First-principles data

At the r2SCAN level, Cu3Nb4O11 (space group R-3c) shows an energy of formation of -2.23 eV/atom.